{"formula": "Ni11AsSi4", "sg": "P4/mmm", "case": "middle pair", "xc": "HSE06", "density of states within about 0.4 eV of the Fermi level [states/eV per atom]": 0.454}
{"formula": "CaYAgIn", "sg": "F-43m", "case": "V_{Ag}^{×} defect, simulation box of 32 atoms", "xc": "optB86b-vdW", "density of states within about 0.4 eV of the Fermi level [states/eV per atom]": 0.602}
{"formula": "Zr2Pt2TeS2Se5", "sg": "Pm", "xc": "MS0", "remark": "doubtful: it includes the strain energy of another functional's geometry", "formation energy [eV per atom]": -0.81}
{"formula": "CaZrGe2O7", "sg": "C2", "xc": "DD-RSH-CAM", "calculated band gap [eV]": 7.67}
{"formula": "Sc3In2Se6", "case": "(010) film, thickness ≈ 12 Å, indices referred to the ordered cell, Bi substituted for the outermost In", "xc": "r2SCAN", "density of states within about 0.2 eV of the Fermi level [states/eV per atom]": 0.290}
{"formula": "CaPdAgZn", "sg": "R3m", "case": "(11-20) facet, 4.4 Å slab", "xc": "r2SCAN+SOC", "remark": "doubtful", "work function [eV]": 3.96}
{"formula": "Mo4Cr3", "sg": "I4/mmm", "case": "W substituting for Cr (8-fold site), 1 in 15", "xc": "rMS-RPBEl", "remark": "doubtful: it includes the strain energy of another functional's geometry", "substitution energy [eV]": -0.07}
{"formula": "NaAg3Te4O14", "sg": "C2/m", "xc": "SevenNet-0 (machine-learned potential)", "bulk modulus [GPa]": 101}
{"formula": "TaNb2C3", "sg": "P4/nmm", "xc": "PET-OMAD-S (machine-learned potential)", "remark": "without LO-TO splitting", "highest zone-center phonon frequency [cm⁻¹]": 624}
{"formula": "Ba4AgGe", "sg": "C2/c", "case": "(001) facet, 9.2 Å slab", "xc": "HSE06", "remark": "doubtful: it includes the strain energy of another functional's geometry", "surface energy [J/m²]": 0.40}
{"formula": "Cu2HgSiS2Se2", "sg": "Fmm2", "case": "Ge substituting for Si, 1 in 4", "xc": "r2SCAN+rVV10", "calculated widest gap near the Fermi level [eV]": 0.482, "calculated gap between filled and empty levels [eV]": 0.482}
{"formula": "Ba2TiS3Se", "sg": "Immm", "case": "(010) surface, 12.2 Å film", "xc": "r2SCAN", "surface energy [J/m²]": 0.45}
{"formula": "Ag2SnSbTe4", "sg": "P2/m", "xc": "optB88-vdW", "density of states within about 0.4 eV of the Fermi level [states/eV per atom]": 0.334}
{"formula": "Fe2Co2Ni", "sg": "R3m", "xc": "PBEsol", "lowest optical phonon at the zone centre (negative if imaginary) [cm⁻¹]": 63.69}
{"formula": "CoPdCuSn", "sg": "P3m1", "case": "(11-20) facet, 3.9 Å slab", "xc": "HSE06", "density of states within about 0.2 eV of the Fermi level [states/eV per atom]": 0.278, "spin polarisation near the Fermi level [%]": 5.31, "largest spin moment on one atom [μB]": 2.019}
{"formula": "Mg5Ag5Zn2", "sg": "C2/m", "case": "V_{Ag}^{×} defect (13-fold site), 36 atoms per supercell, pure elements as reference", "xc": "PBEsol", "formation energy [eV]": 0.99}
{"formula": "BaSrMgAs2", "sg": "Cmc2_1", "xc": "PBEsol", "calculated band gap [eV]": 0.89}
{"formula": "BaMoSbO6", "sg": "P312", "case": "(11-20) facet, 8.1 Å slab", "xc": "HSE06", "work function [eV]": 7.43}
{"formula": "Co4Fe4PdPt3Ni4", "sg": "C2/m", "xc": "PET-OMat-S (machine-learned potential)", "bulk modulus [GPa]": 166}
{"formula": "ordered FeSi0.25Ge0.75", "sg": "Im-3m", "xc": "LDA", "remark": "doubtful: it includes the strain energy of another functional's geometry", "energy of mixing from FeSi and FeGe in the Pm-3m structure [meV/atom]": 26.89}
{"formula": "CdHg2Se3", "sg": "Cc", "case": "(010) surface, 19.5 Å film", "xc": "HISS", "electron affinity [eV]": 4.90}
{"formula": "Co3Si", "sg": "Pm-3m", "case": "(311) facet, 10.4 Å slab", "xc": "PBEsol", "surface energy [J/m²]": 2.74}
{"formula": "Al3B3N3SbP2", "sg": "P31m", "xc": "r2SCAN", "mean electron effective mass [electron masses]": 0.28}
{"formula": "Si4SOSe6", "sg": "Cm", "xc": "rVV10", "formation energy [eV per atom]": -0.63}
{"formula": "CdHg3Te4", "sg": "R3m", "xc": "PBEsol", "calculated band gap [eV]": 0.00}
{"formula": "ZrCo6Si6", "sg": "P6/mmm", "case": "(10-11) facet, 3.7 Å slab", "xc": "r2SCAN", "density of states within about 0.2 eV of the Fermi level [states/eV per atom]": 0.934}
{"formula": "PtPd2Cu", "sg": "Cmcm", "case": "(001) facet, 7.6 Å slab", "xc": "HSE12s", "remark": "doubtful", "density of states within about 0.2 eV of the Fermi level [states/eV per atom]": 0.804}
{"formula": "MgLaRhSi2", "sg": "I-4m2", "xc": "HISS", "density of states within about 0.4 eV of the Fermi level [states/eV per atom]": 0.308}
{"formula": "Ni2AgAl3", "sg": "P4/mmm", "case": "neutral Al vacancy (8-fold site), 24-atom cell", "xc": "HSE06", "density of states within about 0.4 eV of the Fermi level [states/eV per atom]": 0.304}
{"formula": "Ni6Sb", "sg": "P4/mmm", "case": "Sb_{Ni}^{×} defect (site 1 of 3), supercell of 28 atoms, under antimony-rich conditions", "xc": "r2SCAN+rVV10", "formation energy [eV]": 0.32}
{"formula": "NbPt4Pd2", "sg": "C2/m", "case": "(100) surface, 8.7 Å film", "xc": "PBEsol", "work function [eV]": 4.93}
{"formula": "MnCu2Ga", "sg": "Fm-3m", "case": "(110) facet, 6.2 Å slab", "xc": "HSE06", "remark": "doubtful", "spin polarisation near the Fermi level [%]": 1.21}